## tetragonal Ti2InGa (space group P4/mmm)
DFT-PBEsol results
heat of formation: -0.38 eV atom⁻¹

## tetragonal Ni6Ga4MgAl (space group I4/mmm)
BLYP results
remark: doubtful: it includes the strain energy of another functional's geometry
heat of formation: -0.27 eV atom⁻¹

## monoclinic Cd3HgZn2Te6 (space group Cm)
DFT-PBEsol results
heat of formation: -0.34 eV atom⁻¹

## trigonal Pb3Sn3S2Se4 (space group P-3m1)
DFT-r2SCAN results
heat of formation: -0.55 eV atom⁻¹

## tetragonal CuNiZn2 (space group P4/mmm)
DFT-PBEsol results
heat of formation: -0.18 eV atom⁻¹

## SrPdTe (space group I41md)
DFT-PBEsol results
heat of formation: -1.12 eV atom⁻¹

## monoclinic CdHgZn3S3Te2 (space group Cm)
DFT-r2SCAN results
heat of formation: -0.63 eV atom⁻¹

## rhombohedral ZnBi2SnO6 (space group R3)
DFT-PBEsol results
heat of formation: -1.41 eV atom⁻¹

## monoclinic La2Bi2O4SeS (space group Pm)
DFT-PBEsol results
heat of formation: -2.06 eV atom⁻¹

## MgSnSeO6 (space group P312)
SevenNet-0+D3(BJ) (machine-learned potential) results
heat of formation: -1.48 eV atom⁻¹

## rhombohedral RbAlC2O6 (space group R-3)
WC results
remark: doubtful: it includes the strain energy of another functional's geometry
heat of formation: -1.99 eV atom⁻¹

## PdAuIn2 (space group Fm-3m)
DFT-r2SCAN results
heat of formation: -0.32 eV atom⁻¹

## rhombohedral RbSnAs (space group R3m)
PET-MAD-S 1.6 (machine-learned potential) results
heat of formation: -0.49 eV atom⁻¹

## tetragonal Si2CGe (space group P-4m2)
SG4 results
heat of formation: 0.24 eV atom⁻¹

## RbMg4Sb3 (space group R-3m)
DFT-r2SCAN results
heat of formation: -0.59 eV atom⁻¹

## rhombohedral TaWMoC3 (space group R3)
DFT (LDA) results
heat of formation: -0.23 eV atom⁻¹

## monoclinic TaNb3CN (space group Cm)
DFT-PBEsol results
heat of formation: -0.69 eV atom⁻¹

## triclinic ZnIn3PTe2Se2 (space group P1)
BEEF-vdW results
heat of formation: -0.43 eV atom⁻¹

## orthorhombic CdZrO3 (space group Pnma)
optB88-vdW results
remark: doubtful: it includes the strain energy of another functional's geometry
heat of formation: -2.88 eV atom⁻¹

## BaAl2PbO6 (space group R-3)
DFT-r2SCAN results
heat of formation: -2.52 eV atom⁻¹

## rhombohedral Sc3In2AgSe8 (space group R3m)
MACE-MPA-0 (machine-learned potential) results
heat of formation: -1.11 eV atom⁻¹

## monoclinic Ti4InGa (space group C2/m)
DFT-r2SCAN results
remark: doubtful: it relaxed to a cell whose proportions differ from the given one's by over 8%
heat of formation: -0.30 eV atom⁻¹

## hexagonal Mg2ZnO3 (space group P-6m2)
AM05 results
remark: doubtful: it includes the strain energy of another functional's geometry
heat of formation: -2.17 eV atom⁻¹

## tetragonal EuCa3Zn2 (space group P4mm)
PET-OMat-S (machine-learned potential) results
heat of formation: -0.18 eV atom⁻¹

## tetragonal Al2SnSe (space group I-42d)
DFT (LDA) results
heat of formation: -0.22 eV atom⁻¹

## cubic HfZr3Ru4Sb4 (space group P-43m)
PET-MAD-S 1.6 (machine-learned potential) results
heat of formation: -0.64 eV atom⁻¹

## orthorhombic Zr2CuB2 (space group Cmmm)
DFT-r2SCAN results
heat of formation: -0.65 eV atom⁻¹

## orthorhombic Fe3CoB2 (space group Fmm2)
DFT-HSE06 results
heat of formation: -0.16 eV atom⁻¹

## orthorhombic TiTaPtAl5 (space group Pmm2)
DFT-r2SCAN results
heat of formation: -0.52 eV atom⁻¹

## cubic BaCaAuP (space group F-43m)
SCAN results
heat of formation: -1.01 eV atom⁻¹

## orthorhombic Mg4Sc4ZnCu (space group Cmmm)
DFT-r2SCAN results
heat of formation: -0.16 eV atom⁻¹

## cubic LiScAuGa (space group F-43m)
DFT-r2SCAN results
heat of formation: -0.71 eV atom⁻¹